First-principles data

formula & space group & method & V/N [Å3/atom] \\
\hline
La2Cu2O5 & Pbam, orthorhombic & r2SCAN+U & 12.7 \\